{"compound": "polar orthorhombic ZrO2 (space group Pca2₁)", "system": "clamped to the polar phase's (111) plane at +2% biaxial strain, in its own lowest orientation", "method": "HSE06 on r2SCAN+rVV10 geometries", "remark": "not checked against measurements", "energy of the highest filled state with respect to the polar Pca2_1 film's, with the anions as the alignment reference [eV]": 0.00, "ΔE_C relative to the polar Pca21 film (aligned at the anions) [eV]": 0.00}
{"compound": "Y-doped tetragonal (P42/nmc) Hf0.5Zr0.5O2 with Y on 6.25% of cation sites and compensating vacancies on 1.56% of O sites", "system": "clamped to the polar phase's (111) plane at +1% biaxial strain, in its own lowest orientation, one quasi-random Hf15Zr15Y2O63 cell", "method": "HSE06 on r2SCAN+rVV10 geometries", "remark": "not checked against measurements; the tetragonal cell is distorted, and is tetragonal only on average", "energy of the highest filled state with respect to the polar Pca2_1 film's, with the anions as the alignment reference [eV]": -0.03, "ΔE_C relative to the polar Pca21 film (aligned at the anions) [eV]": 0.73}
{"compound": "lanthanum-doped Hf0.5Zr0.5O2, monoclinic P21/c polymorph, 6.25% cation-site substitution, 1.56% of O sites vacant as compensation", "system": "clamped to the polar phase's (111) plane at +1% biaxial strain, in its own lowest orientation, one quasi-random Hf15Zr15La2O63 cell", "method": "HSE06 on r2SCAN+rVV10 geometries", "remark": "not checked against measurements", "energy of the highest filled state with respect to the polar Pca2_1 film's, with the anions as the alignment reference [eV]": -0.06, "ΔE_C relative to the polar Pca21 film (aligned at the anions) [eV]": -0.03}
{"compound": "antipolar o-Hf0.5Zr0.5O2 (Pbca) with Ti substituted at 6.25% of the cation sites", "system": "clamped to the polar phase's (111) plane at 0% biaxial strain, in its own lowest orientation, one quasi-random Hf15Zr15Ti2O64 cell", "method": "HSE06 on r2SCAN+rVV10 geometries", "remark": "not checked against measurements", "energy of the highest filled state with respect to the polar Pca2_1 film's, with the anions as the alignment reference [eV]": -0.11, "ΔE_C relative to the polar Pca21 film (aligned at the anions) [eV]": -0.14}
{"compound": "antipolar orthorhombic (Pbca) Hf0.5Zr0.5O2 doped with 6.25 cat.% Gd, charge-compensated by oxygen vacancies on 1.56% of the O sites", "system": "clamped to the polar phase's (111) plane at +3% biaxial strain, in its own lowest orientation, one quasi-random Hf15Zr15Gd2O63 cell", "method": "HSE06 on r2SCAN+rVV10 geometries", "remark": "not checked against measurements; 4f levels left out", "energy of the highest filled state with respect to the polar Pca2_1 film's, with the anions as the alignment reference [eV]": -0.07, "ΔE_C relative to the polar Pca21 film (aligned at the anions) [eV]": 0.43}
{"compound": "monoclinic (P21/c) HfO2 with Ba on 3.12% of the cation sites and compensating vacancies on 1.56% of the O sites", "system": "clamped to the polar phase's (001) plane at -3% biaxial strain, in its own lowest orientation, one quasi-random Hf31BaO63 cell", "method": "HSE06 on r2SCAN+rVV10 geometries", "remark": "not checked against measurements", "energy of the highest filled state with respect to the polar Pca2_1 film's, with the anions as the alignment reference [eV]": -0.11, "ΔE_C relative to the polar Pca21 film (aligned at the anions) [eV]": -0.14}
{"compound": "monoclinic (P21/c) HfO2 with Ti on 6.25% of the cation sites", "system": "clamped to the polar phase's (001) plane at -2% biaxial strain, in its own lowest orientation, one quasi-random Hf30Ti2O64 cell", "method": "HSE06 on r2SCAN+rVV10 geometries", "remark": "not checked against measurements", "energy of the highest filled state with respect to the polar Pca2_1 film's, with the anions as the alignment reference [eV]": -0.08, "ΔE_C relative to the polar Pca21 film (aligned at the anions) [eV]": 0.01}
{"compound": "tetragonal (P42/nmc) HfO2 with Ca on 3.12% of the cation sites and compensating vacancies on 1.56% of the O sites", "system": "clamped to the polar phase's (111) plane at +3% biaxial strain, in its own lowest orientation, one quasi-random Hf31CaO63 cell", "method": "HSE06 on r2SCAN+rVV10 geometries", "remark": "not checked against measurements; the tetragonal cell is distorted, and is tetragonal only on average", "energy of the highest filled state with respect to the polar Pca2_1 film's, with the anions as the alignment reference [eV]": 0.08, "ΔE_C relative to the polar Pca21 film (aligned at the anions) [eV]": 0.42}
{"compound": "ZrO2 (polar orthorhombic Pca2₁) doped with Gd on 6.25% of the cation sublattice and charge-balanced by vacancies on 1.56% of O sites", "system": "clamped to the polar phase's (111) plane at -2% biaxial strain, in its own lowest orientation, one quasi-random Zr30Gd2O63 cell", "method": "HSE06 on r2SCAN+rVV10 geometries", "remark": "not checked against measurements; the polar phase is strongly distorted; the best-oriented polar phase is strongly distorted; 4f levels left out", "energy of the highest filled state with respect to the polar Pca2_1 film's, with the anions as the alignment reference [eV]": 0.00, "ΔE_C relative to the polar Pca21 film (aligned at the anions) [eV]": 0.00}
{"compound": "Hf0.5Zr0.5O2 with the monoclinic P21/c crystal structure", "system": "clamped to the polar phase's (111) plane at +3% biaxial strain, in its own lowest orientation, one quasi-random Hf16Zr16O64 cell", "method": "HSE06 on r2SCAN+rVV10 geometries", "remark": "not checked against measurements", "energy of the highest filled state with respect to the polar Pca2_1 film's, with the anions as the alignment reference [eV]": -0.17, "ΔE_C relative to the polar Pca21 film (aligned at the anions) [eV]": -0.18}
{"compound": "Hf0.5Zr0.5O2 (polar orthorhombic Pca2₁) doped with Ga on 6.25% of the cation sublattice and charge-balanced by vacancies on 1.56% of O sites", "system": "clamped to the polar phase's (001) plane at 0% biaxial strain, in its own lowest orientation, one quasi-random Hf15Zr15Ga2O63 cell", "method": "HSE06 on r2SCAN+rVV10 geometries", "remark": "not checked against measurements", "energy of the highest filled state with respect to the polar Pca2_1 film's, with the anions as the alignment reference [eV]": 0.00, "ΔE_C relative to the polar Pca21 film (aligned at the anions) [eV]": 0.00}
{"compound": "tetragonal (P42/nmc) HfO2", "system": "clamped to the polar phase's (011) plane at -3% biaxial strain, in its own lowest orientation", "method": "HSE06 on r2SCAN+rVV10 geometries", "remark": "not checked against measurements; the tetragonal cell is distorted, and is tetragonal only on average", "energy of the highest filled state with respect to the polar Pca2_1 film's, with the anions as the alignment reference [eV]": -0.25, "ΔE_C relative to the polar Pca21 film (aligned at the anions) [eV]": 0.01}